{"formula": "gaseous GeF3(NH3)", "case": "name: amminetrifluorogermanium", "xc": "ωB97M-V//ωB97X-D3(BJ)", "remark": "not checked against measurements", "adiabatic EA with the anion optimized to a complex of weakly interacting fragments [eV]": 3.52}
{"formula": "gaseous Zn(NH2)2", "case": "name: diamidozinc", "xc": "B2GP-PLYP-D3(BJ)//ωB97X-D3(BJ)", "remark": "not checked against measurements; the ion is at best metastable", "EA (adiabatic) [eV]": -0.28, "VDE (anion) [eV]": 0.42}
{"formula": "gaseous HfF4(PMe3)", "case": "name: tetrafluoro(trimethylphosphine)hafnium", "xc": "r²SCAN-D4//ωB97X-D3(BJ)", "remark": "not checked against measurements; the ion is at best metastable; a dipole-bound anion wouldn't show in this basis", "EA (adiabatic) [eV]": -0.06}
{"formula": "gaseous CH3CH2OSi(O)(OCH2CH3)CH2CH2CH2NH2", "xc": "ωB97M-V//ωB97X-D3(BJ)", "remark": "not checked against measurements", "EA (adiabatic) [eV]": 3.40}
{"formula": "gaseous BHPh", "case": "name: hydrido(phenyl)boron", "xc": "ωB97M-V//ωB97X-D3(BJ)", "remark": "not checked against measurements", "EA (adiabatic) [eV]": 0.65}
{"formula": "gaseous ZnHPh", "case": "name: hydrido(phenyl)zinc", "xc": "ωB97M-V//ωB97X-D3(BJ)", "remark": "not checked against measurements; the ion is at best metastable", "EA (adiabatic) [eV]": -0.22, "VDE (anion) [eV]": 0.56}
{"formula": "gaseous S(OiPr)", "case": "name: isopropoxosulfur", "xc": "ωB97M-V//ωB97X-D3(BJ)", "remark": "not checked against measurements", "EA (adiabatic) [eV]": 1.64}
{"formula": "gaseous CH2OH", "case": "name: hydroxymethyl radical", "xc": "ωB97M-V//ωB97X-D3(BJ)", "remark": "the ion is at best metastable", "EA (adiabatic) [eV]": -0.22}
{"formula": "gaseous ZnEt(OtBu)", "case": "name: (tert-butoxo)(ethyl)zinc", "xc": "ωB97M-V//ωB97X-D3(BJ)", "remark": "not checked against measurements; the ion is at best metastable", "EA (adiabatic) [eV]": -0.14, "VDE (anion) [eV]": 0.79}
{"formula": "gaseous SnF3(OMe2)", "case": "name: (dimethyl ether)trifluorotin", "xc": "ωB97M-V//ωB97X-D3(BJ)", "remark": "not checked against measurements", "adiabatic EA with the anion optimized to a complex of weakly interacting fragments [eV]": 3.78}
{"formula": "gaseous AlH2(NEtMe)", "case": "name: (ethylmethylamido)dihydridoaluminium", "xc": "PBE0-D3(BJ)//ωB97X-D3(BJ)", "remark": "not checked against measurements; the ion is at best metastable", "EA (adiabatic) [eV]": 0.08, "VDE (anion) [eV]": 0.68}
{"formula": "gaseous SF2Cl", "case": "name: chlorodifluorosulfur", "xc": "PBE0-D3(BJ)//ωB97X-D3(BJ)", "remark": "this method's mean absolute error is over its lab check's limit", "EA (adiabatic) [eV]": 3.28}